Calculations on one Si atom on free-standing graphene with a divacancy rebuilt as three pentagons and three heptagons with r2SCAN+rVV10 (remark: r2SCAN+rVV10 missed the one such barrier measured; bonds of the sheet break open) yield a barrier to pass through the sheet from where it lands of 3.16 eV, an energy relative to the free atom (at the transition state for passing through) of -0.03 eV and an energy relative to an adatom on the pristine sheet (at the transition state for passing through) of 0.54 eV.
With rev-vdW-DF2//r2SCAN+rVV10, we obtain for the reaction N-H* + AlCl3 → N-AlCl2* + HCl (first ligand exchange) on AlN(10-10), outermost Al atoms each bonded to one NH2, outermost N atoms each bonded to one H (0.93 nm² cell) (remark: r2SCAN+rVV10 missed its lab check on barriers; the path ends above the lowest product, and the step's own rise may be far lower) an overall barrier (largest rise from any state to a later one, desorption included) of 1.29 eV.
Calculations on Cd on Mg's site in MgO (Fm-3m) (charge +1, spin 1/2, about D2h symmetry, nucleus: Mg with 6 O at 2.05 to 2.12 Å, 2.12 Å from the atom with the most spin, mean of 2 alike) with PBEsol on HSE06 geometries (remark: the isotropic part lacks core polarization) yield an isotropic ²⁵Mg hyperfine coupling a of 0.21 MHz and an axial ²⁵Mg hyperfine coupling b (A∥ = a + 2b) of -0.31 MHz.
Calculations on Ag dissolved interstitially in a-SiCN:H with 21% H (charge +1, mean over cells) with HSE06 on r2SCAN geometries (remark: not checked against measurements; the glass is a bond-switching model; the guest binds to a flaw of the glass in some cells) yield a barrier to migrate 10 Å from its lowest site of 1.75 eV.
With transition-state theory on RPBE//r2SCAN+rVV10, we obtain for the ligand transfer F* + NbCl5 → Cl* + NbFCl4, which hands Cl to a top Al atom (originally bonded to 2 O and 2 F) on amorphous Al2O3 with 7.2 F per nm² (1.11 nm² cell) (remark: r2SCAN+rVV10 missed its lab check on barriers; a higher saddle may lie on the way; one patch of a glass that a learned potential made; the surface is metastable, as it has a lower form) a log10 of the rate of crossing the barrier in s⁻¹ (from the gas at 1 Torr, per free site, 250 °C) of -6.4 and a log10 of the rate of crossing the barrier in s⁻¹ (from the gas at 1 Torr, per free site, 350 °C) of -5.4.
With r2SCAN+rVV10//rev-vdW-DF2, we obtain for the reaction Co(CH3CH(CH3)NC(CH2)NCH(CH3)CH3)* → Co* + CH3CH(CH3)NC(CH2)NCH(CH3)CH3* on Co/Si-terminated CoSi2(110) (remark: the same calculation in rev-vdW-DF2 missed its lab check; the saddle has no imaginary mode on a rigid slab; the barrier may be too low, as DFT didn't follow the whole path) an activation barrier from the adsorbed reactant of 1.06 eV.
Calculations on silicon substituting for hafnium in orthorhombic hafnium(IV) oxide (HfO2) (Pca2_1) (net spin 0 μB at charge 0 and 1 μB at charge -1, in a metastable form at charge 0) with HISS (remark: from an extrapolated curve; such values missed their lab check) yield a relaxation energy (charge -1, from the geometry of charge 0) of 2.22 eV and a Huang Rhys factor (charge -1, from the geometry of charge 0) of 75.
With RPBE-D3//r2SCAN+rVV10, we obtain for HBr adsorbed on bare β-Si3N4(10-10) (coverage 0.76 per nm², intact) (remark: not checked against measurements; at best metastable, as a reacted form is lower in r2SCAN+rVV10) an adsorption energy (negative if bound) of -0.65 eV.